(111) CaF2, ligand transfer F* + TiCl4 → Cl* + TiFCl3, which hands Cl to a top Ca atom (originally bonded to 7 F), 1.52 nm² cell / HSE06-D3(BJ)//r2SCAN+rVV10 (remark: not checked against measurements) / energy of adsorption before the reaction step (negative if bound): -1.30 eV / energy of reaction between the separated reactants and the separated products: -0.47 eV / energy of reaction from the isolated reactants to the adsorbed products, without desorption: -1.70 eV / ΔE_des of the gaseous product: 1.23 eV
amorphous SiO2 with 4.1 OH per nm², etch step (*O)3Si(OH) + HF(g) → (*O)3SiF + H2O(g) (HF replacing OH), at a site where one Si atom starts bonded to O at 1.60, O at 1.63, O at 1.64, O at 1.64 Å, 1.45 nm² cell / ωB97M-V//r2SCAN+rVV10 with a CCSD(T) cluster correction (remark: not checked against measurements; one patch of a glass that a learned potential made; one site of one small amorphous model; the surface is metastable, as it has a lower form) / energy of adsorption before the reaction step (negative if bound): -0.57 eV
fluorinated rutile SnO2(110) surface with F coverage of 9.3 nm⁻², ligand transfer F* + Hhfac → hfac* + HF, which hands hfac to a top Sn atom (originally bonded to 5 O and 1 F), 1.29 nm² cell / HSE06-D3(BJ)//r2SCAN+rVV10 (remark: not checked against measurements; sensitive to the slab's thickness) / energy of adsorption before the reaction step (negative if bound): -0.53 eV / energy of reaction from the isolated reactants to the adsorbed products, without desorption: 0.17 eV / ΔE_rxn (separated reactants → separated products, lowest-energy surface configuration found): 0.39 eV
amorphous Si2N2O terminated with 1.7 NH2, 3.4 OH and 3.4 NH groups per nm², etch step (*N)(*O)2Si(OH) + H2O(g) → (*O)2Si(OH)2 + *NH (H2O breaking the Si-N back bond), at the Si that starts bonded to O at 1.62, O at 1.63, O at 1.63 and N at 1.71 Å, whose 1.71 Å bond breaks, 1.18 nm² cell / r2SCAN+rVV10 (remark: not checked against measurements; one patch of a glass that a learned potential made; one site of one small amorphous model; the surface is metastable, as it has a lower form) / energy change on adsorption of the intact reactant (negative if bound): -1.01 eV / reaction energy from separated reactants to product at the most favorable site found: -0.48 eV
Ge(100)-(2×1), with one H on each dimer atom, etch step (*Ge)2GeI2 + I(g) → (*Ge)GeI3 + *Ge• (I• breaking the Ge-Ge back bond; once the site has reacted with 1 HI), 1.28 nm² cell / r2SCAN+rVV10 (remark: not checked against measurements; without the halogen atom's spin-orbit coupling) / energy of adsorption before the reaction step (negative if bound): -0.69 eV / energy change from the separated reactants to the product: -0.92 eV
(100) HfF4, ligand transfer F* + Al(CH3)3 → CH3* + AlF(CH3)2, which hands CH3 to a top Hf atom (originally bonded to 6 F; already with 1 CH3 in place of as many F), 1.52 nm² cell / ωB97M-V//r2SCAN+rVV10 (remark: not checked against measurements) / energy of adsorption before the reaction step (negative if bound): -1.16 eV / energy of reaction from the isolated reactants to the adsorbed products, without desorption: -1.48 eV / ΔE_rxn (separated reactants → separated products, lowest-energy surface configuration found): 0.40 eV
(10-10) LaCl3, ligand transfer Cl* + HCOOH → HCOO* + HCl, which hands HCOO to a top La atom (originally bonded to 8 Cl), 1.96 nm² cell / HSE06-D3(BJ)//r2SCAN+rVV10 (remark: not checked against measurements) / energy of adsorption before the reaction step (negative if bound): -1.08 eV / energy of reaction between the separated reactants and the separated products: -0.27 eV / energy of reaction from the isolated reactants to the adsorbed products, without desorption: -0.54 eV / ΔE_des of the gaseous product: 0.26 eV
hydroxylated MgO(111), with 13.1 bridging OH per nm², reaction O-H* + Ti(NMe2)4 → O-Ti(NMe2)3* + HNMe2 (first ligand exchange), 0.91 nm² cell / r2SCAN+rVV10 (remark: not checked against measurements) / energy change on reactant adsorption (adsorbed minus separated): -0.85 eV / net energy change from isolated reactants to isolated products: -1.12 eV / reaction energy at the best site found, after byproduct desorption and relative to the separated reactants: -1.22 eV / E(adsorbed products before desorption) − E(separated reactants): -1.22 eV / volatile by-product desorption energy: 0.10 eV
(2×1)-reconstructed Si(100) surface with each dimer atom capped by a single Cl, etch step (*Ge)2(*GeCl)SiCl + Cl2(g) → (*Ge)(*GeCl)SiCl2 + *GeCl (Cl2 breaking the Si-Ge back bond; Ge in place of three of the site's Si neighbours), 1.18 nm² cell / RPBE//r2SCAN+rVV10 (remark: not checked against measurements) / energy change on adsorption of the intact reactant (negative if bound): 0.10 eV / E_rxn (product minus isolated reactants): 0.07 eV
β-Si3N4(0001) with 6.0 F and 6.0 NH per nm², ligand transfer F* + AlCl3 → Cl* + AlFCl2, which hands Cl to a top Si atom (originally bonded to 3 N and 1 F), 1.50 nm² cell / ωB97M-V//r2SCAN+rVV10 (remark: not checked against measurements) / energy of adsorption before the reaction step (negative if bound): -1.06 eV / energy of reaction between the separated reactants and the separated products: 0.38 eV / energy of reaction from the isolated reactants to the adsorbed products, without desorption: -0.74 eV / ΔE_des of the gaseous product: 1.11 eV
fluorinated bixbyite In2O3(111) with 3.4 F/nm², ligand transfer F* + Al(C2H5)3 → C2H5* + AlF(C2H5)2, which hands C2H5 to a top In atom (originally bonded to 3 O and 3 F), 1.78 nm² cell / HSE06-D3(BJ)//r2SCAN+rVV10 (remark: not checked against measurements; the reagent may bind far more strongly at the surface's O) / energy of adsorption before the reaction step (negative if bound): -2.00 eV
hydroxylated monoclinic-phase HfO2(-111) at 2.3 terminal plus 2.3 bridging OH per nm², reaction O-H* + SiH(NMe2)3 → O-SiH(NMe2)2* + HNMe2 (first ligand exchange), 1.31 nm² cell / rev-vdW-DF2//r2SCAN+rVV10 (remark: not checked against measurements) / energy change on reactant adsorption (adsorbed minus separated): -1.10 eV / reaction energy at the best site found, after byproduct desorption and relative to the separated reactants: -1.53 eV
α-AlF3(01-12) at its sixfold site, ligand transfer F* + HI → I* + HF, which hands I to a top Al atom (originally bonded to 6 F), 1.92 nm² cell / HSE06-D3(BJ)//r2SCAN+rVV10 (remark: not checked against measurements) / energy of adsorption before the reaction step (negative if bound): -0.82 eV / energy of reaction between the separated reactants and the separated products: 0.31 eV / energy of reaction from the isolated reactants to the adsorbed products, without desorption: -1.08 eV / ΔE_des of the gaseous product: 1.39 eV
otherwise bare InN(10-10), reaction H2(g) + Cl* → H* + HCl(g) (exchange with a surface group; the molecule's H atom bonds to the surface group's Cl atom, and the rest of the molecule stays on the surface) at a surface In atom, a neighbouring N bears H, 1.61 nm² cell / r2SCAN+rVV10 (remark: not checked against measurements) / energy of adsorption before reaction, with negative values for bound states: -0.16 eV / E(separated products) − E(separated reactants): 1.31 eV / energy of reaction from isolated reactants to adsorbed products, before any product desorbs: 1.03 eV / energy of desorption of the gaseous product: 0.28 eV
GaAs(110) with Ga-OH and As-H surface groups, one on each top Ga and As atom, reaction O-H* + Si2Cl6 → O-Si(SiCl3)Cl2* + HCl (first ligand exchange; SiCl3 = trichlorosilyl), 1.35 nm² cell / RPBE//r2SCAN+rVV10 (remark: not checked against measurements) / energy of adsorption before reaction, with negative values for bound states: 0.73 eV / E(separated products) − E(separated reactants): 0.00 eV / energy of reaction from isolated reactants to adsorbed products, before any product desorbs: 0.05 eV / energy of desorption of the gaseous product: -0.05 eV
θ-TaN(0001) with Ta termination, bare, etch step CH3Cl(g) → CH3 (on 3 Ta) + Cl (on 3 Ta) (CH3Cl breaking its C-Cl bond), 0.89 nm² cell / rev-vdW-DF2//r2SCAN+rVV10 (remark: not checked against measurements; its electronic state is in doubt; the surface is metastable, as it has a lower form) / energy of adsorption before the reaction step (negative if bound): -0.95 eV / energy change from the separated reactants to the product: -4.18 eV
α-Al2O3(0001) bearing 15.3 bridging OH per nm² (hydroxylated), reaction O-H* + ZnMe2 → O-ZnMe* + CH4 (first ligand exchange), 1.37 nm² cell / rev-vdW-DF2//r2SCAN+rVV10 (remark: not checked against measurements) / energy change on reactant adsorption (adsorbed minus separated): -0.54 eV / net energy change from isolated reactants to isolated products: -1.23 eV / E(adsorbed products before desorption) − E(separated reactants): -1.37 eV / volatile by-product desorption energy: 0.14 eV
monolayer MoS2 with top-side S vacancies at one per 16 top S sites, etch step CF3I(g) → I and CF3, at the surface (CF3I breaking its C-I bond), 1.40 nm² cell / r2SCAN+rVV10 (remark: not checked against measurements) / energy change on adsorption of the intact reactant (negative if bound): -0.37 eV / E_rxn (product minus isolated reactants): -0.01 eV
monolayer MoSe2, etch step ClF3(g) → ClF2 (near the surface, with no covalent bond to it) + F (on 1 Se), where the ClF2 is held as an anion (ClF3 breaking its Cl-F bond), 1.51 nm² cell / r2SCAN+rVV10 (remark: not checked against measurements) / energy change on adsorption of the intact reactant (negative if bound): -0.43 eV / E_rxn (product minus isolated reactants): -0.90 eV
hexacoordinate site on the (01-12) face of GaF3, ligand transfer F* + SiCl2(CH3)2 → Cl* + SiFCl(CH3)2, which hands Cl to a top Ga atom (originally bonded to 6 F), 2.01 nm² cell / r2SCAN+rVV10 (remark: not checked against measurements) / energy of adsorption before the reaction step (negative if bound): -1.11 eV / energy of reaction between the separated reactants and the separated products: -0.68 eV / energy of reaction from the isolated reactants to the adsorbed products, without desorption: -1.96 eV / ΔE_des of the gaseous product: 1.27 eV
AlN(0001) with co-adsorbed H on surrounding sites, reaction Al(CH3)3(g) + NH2* → NH(Al(CH3)2)* + CH4(g) (exchange with a surface group; the two bonds swap partners) at a surface Al atom, H on three top atoms in four, a neighbouring Al bears H, 1.00 nm² cell / RPBE//r2SCAN+rVV10 (remark: not checked against measurements; the surface rearranged as it relaxed) / energy of adsorption before reaction, with negative values for bound states: -0.65 eV
Ge(001)-(2×1) with all other surface sites capped by H, reaction Ge2H6(g) → GeH3* + GeH3* (dissociative adsorption; GeH3 goes to the Ge atom and GeH3 to the Sn atom) at neighbouring atoms of two dimers in one row (bare Ge and bare Sn), 2.56 nm² cell / HSE06-D3(BJ)//r2SCAN+rVV10 (remark: not checked against measurements) / energy of adsorption before reaction, with negative values for bound states: -0.72 eV / energy change on going from the separated reactants to the product: -2.28 eV
hydroxyl-covered (0001) face of hexagonal La2O3 with an areal density of 10.0 OH nm⁻², reaction OH* + H2O2 → OOH* + H2O (surface group's replacement), 1.20 nm² cell / ωB97M-V//r2SCAN+rVV10 (remark: not checked against measurements) / energy of adsorption before reaction, with negative values for bound states: -1.20 eV / E(separated products, best site found) − E(separated reactants): -0.48 eV
GaN(0001) with co-adsorbed H on surrounding sites, reaction B(C2H5)3(g) + NH2* → NH(B(C2H5)2)* + C2H6(g) (exchange with a surface group; the two bonds swap partners) at a surface Ga atom, H on three top atoms in four, a neighbouring Ga bears H, 1.05 nm² cell / RPBE//r2SCAN+rVV10 (remark: not checked against measurements; the surface rearranged as it relaxed) / energy of adsorption before reaction, with negative values for bound states: 0.32 eV / E(separated products) − E(separated reactants): -0.38 eV / energy of reaction from isolated reactants to adsorbed products, before any product desorbs: -0.04 eV / energy of desorption of the gaseous product: -0.34 eV